Calculated properties

CaPdGa in Pnma by r2SCAN meta-GGA => formation enthalpy -0.77 eV/atom